| Formula | Case | Theory | Remark | Result |
|---|---|---|---|---|
| threefold-coordinated (sp²) amorphous BN | one Kr atom, solute at rest in its lowest-energy site in one amorphous cell, centred 3.07 Å from the nearest atom of the solute-free host, minimum solute–host separation r(Kr–B) = 3.14 Å | r2SCAN+rVV10 | the glass is a bond-switching model | atoms-in-molecules (AIM) charge on krypton 0.00 e; max. glass-atom displacement 0.08 Å; distortion energy of the glass matrix 0.03 eV |
| amorphous HfO2 | one Kr atom, at one cell's lowest site, centred 1.94 Å from the nearest atom of the undisturbed glass, closest contact Kr to O 2.70 Å, at rest | r2SCAN+rVV10 | a learned potential made the glass; bonds of the glass change | atoms-in-molecules (AIM) charge on krypton 0.01 e; max. glass-atom displacement 1.14 Å; distortion energy of the glass matrix 1.16 eV; residual deformation energy of the host after guest removal 0.17 eV |
| fluorosilicate glass (SiOF) with 7 atomic percent fluorine (model composition Si36F8O68) | one Kr atom, solute at rest in its lowest-energy site in one amorphous cell, centred 2.99 Å from the nearest atom of the solute-free host, minimum solute–host separation r(Kr–F) = 3.12 Å | r2SCAN+rVV10 | the glass is a bond-switching model | atoms-in-molecules (AIM) charge on krypton 0.02 e; max. glass-atom displacement 0.14 Å; distortion energy of the glass matrix 0.02 eV |
| SiOCN glass (H atomic fraction 11%, model stoichiometry Si40O40N18C10H14) | one Kr atom, transition state, bottleneck of one cell, ring atoms: 7 Si, 2 N and 5 O, center to nearest atom of unperturbed glass: 1.83 Å, shortest contact: 2.57 Å for Kr–O | r2SCAN+rVV10 | the glass is a bond-switching model | atoms-in-molecules (AIM) charge on krypton 0.02 e; max. glass-atom displacement 1.50 Å; distortion energy of the glass matrix 1.80 eV |
| amorphous Si2N2O network | one Kr atom, solute at rest in its lowest-energy site in one amorphous cell, centred 2.63 Å from the nearest atom of the solute-free host, minimum solute–host separation r(Kr–O) = 2.82 Å | r2SCAN+rVV10 | a learned potential made the glass | atoms-in-molecules (AIM) charge on krypton 0.02 e; max. glass-atom displacement 0.19 Å; distortion energy of the glass matrix 0.16 eV |
| amorphous AlN network | one Kr atom, transition state at the bottleneck of one cell, ring of 6 Al and 6 N atoms, centered 1.61 Å from the nearest atom of the unperturbed glass, shortest Kr–Al distance 2.47 Å | r2SCAN+rVV10 | a learned potential made the glass; bonds of the glass change; a lower path may be missing | atoms-in-molecules (AIM) charge on krypton -0.15 e; max. glass-atom displacement 1.07 Å; distortion energy of the glass matrix 5.65 eV |
| densified non-crystalline SiO2 | one Kr atom, transition state at a single cell's bottleneck: centre to nearest atom of the empty glass 1.84 Å, ring composition 8 Si and 8 O, shortest guest–glass separation Kr···O 2.57 Å | r2SCAN+rVV10 | the glass is a bond-switching model | atoms-in-molecules (AIM) charge on krypton 0.02 e; max. glass-atom displacement 0.78 Å; distortion energy of the glass matrix 1.11 eV |
| organosilica glass (SiCOH) with Si:CH3 = 3:1 (model composition Si30C10O55H30) | one Kr atom, guest at the saddle point, in the migration bottleneck of one glass model, centred 1.07 Å from the nearest atom before gas insertion, tightest contact Kr to H 2.66 Å | r2SCAN+rVV10 | the glass is a bond-switching model | atoms-in-molecules (AIM) charge on krypton 0.01 e; max. glass-atom displacement 1.90 Å; distortion energy of the glass matrix 0.60 eV |